gaseous Sn(O2CH)2, name: bis(formato)tin by ωB97M-V//ωB97X-D3(BJ) => positive-ion energy change on relaxing from the neutral's geometry -0.47 eV